First-principles data

With DD-PBE0 on HSE06 geometries, we obtain for the complex formed by a Sn dopant on a Zn site and a Cu dopant on a Zn site in wurtzite zinc monoxide (charge +2, spin 1/2, about C1 symmetry, nucleus: Zn with 4 O at 1.93 to 2.06 Å, 3.32 Å from the atom with the most spin) (remark: the isotropic part lacks core polarization) an isotropic hyperfine coupling constant of ⁶⁷Zn of -1.75 MHz and an axial component (A∥ − A_iso)/2 of the ⁶⁷Zn hyperfine tensor of 0.33 MHz.
Calculations on N on O's site next to a vacancy of In in InGaZnO4 (space group P2/m) (Ga and Zn ordered in rows, charge -1, spin 1/2, on the In site with 6 O at a mean 2.19 Å and the O site with 1 Ga and 3 In at a mean 2.15 Å, about C1 symmetry, nucleus: Zn with 4 O at 1.93 to 2.10 Å, 2.92 Å from the atom with the most spin) with HSE06 (remark: this charge is never the stable one; the isotropic part lacks core polarization) yield an isotropic hyperfine coupling constant of ⁶⁷Zn of -1.69 MHz and an axial component (A∥ − A_iso)/2 of the ⁶⁷Zn hyperfine tensor of 0.33 MHz.
Calculations on the complex formed by the Ga vacancy and a Zn dopant on a Ga site in wurtzite gallium mononitride (space group P6₃mc) (charge -1, spin 3/2, about C1 symmetry, nucleus: Zn with 4 N at 1.97 to 2.04 Å, part of the defect, 1.97 Å from the atom with the most spin) with DD-PBE0 on HSE06 geometries (remark: the isotropic part lacks core polarization) yield an isotropic hyperfine coupling constant of ⁶⁷Zn of -6.60 MHz and an axial component (A∥ − A_iso)/2 of the ⁶⁷Zn hyperfine tensor of -0.79 MHz.
Calculations on the complex formed by a Zn dopant on a Ga site and a Si dopant on a Ga site in beta-gallium sesquioxide (charge +1, spin 1/2, on the Ga site with 4 O at a mean 1.84 Å and the Ga site with 4 O at a mean 1.84 Å, about C1 symmetry, nucleus: Zn with 4 O at 1.88 to 2.02 Å, part of the defect, 2.02 Å from the atom with the most spin) with PBEsol on HSE06 geometries (remark: the isotropic part lacks core polarization) yield an isotropic hyperfine coupling constant of ⁶⁷Zn of -11.1 MHz and an axial component (A∥ − A_iso)/2 of the ⁶⁷Zn hyperfine tensor of -2.09 MHz.
Calculations on the complex formed by a Zn dopant on an Al site and an Y dopant on an Al site in sapphire (aluminum(III) oxide) (charge +1, spin 1, about C1 symmetry, nucleus: Zn with 4 O at 1.87 to 2.05 Å, part of the defect, 2.51 Å from the atom with the most spin) with DD-PBE0 on HSE06 geometries (remark: the isotropic part lacks core polarization) yield an isotropic hyperfine coupling constant of ⁶⁷Zn of -11.7 MHz and an axial component (A∥ − A_iso)/2 of the ⁶⁷Zn hyperfine tensor of -0.64 MHz.
Calculations on a Zn dopant on a B site in zinc-blende boron nitride (charge 0, spin 1/2, about C3v symmetry, nucleus: Zn with 4 N at 1.80 to 1.86 Å, part of the defect, 1.86 Å from the atom with the most spin) with DD-PBE0 on HSE06 geometries (remark: the isotropic part lacks core polarization) yield an isotropic hyperfine coupling constant of ⁶⁷Zn of -47.0 MHz and an axial component (A∥ − A_iso)/2 of the ⁶⁷Zn hyperfine tensor of 17.9 MHz.
Calculations on a Zn dopant on a Ge site in argutite (germanium(IV) oxide) (charge 0, spin 1, about Cs symmetry, nucleus: Zn with 6 O at 1.94 to 2.09 Å, part of the defect, 2.09 Å from the atom with the most spin) with HSE06 (remark: the isotropic part lacks core polarization) yield an isotropic hyperfine coupling constant of ⁶⁷Zn of -32.5 MHz and an axial component (A∥ − A_iso)/2 of the ⁶⁷Zn hyperfine tensor of 10.8 MHz.
With r2SCAN on HSE06 geometries, we obtain for the complex formed by the N vacancy and a Zn dopant on an Al site in wurtzite aluminium nitride (space group P6₃mc) (charge +1, spin 1/2, about Cs symmetry, nucleus: Zn with 3 N at 1.95 to 1.97 Å, part of the defect, 3.38 Å from the atom with the most spin) (remark: the isotropic part lacks core polarization) an isotropic hyperfine coupling constant of ⁶⁷Zn of -2.60 MHz and an axial component (A∥ − A_iso)/2 of the ⁶⁷Zn hyperfine tensor of 5.16 MHz.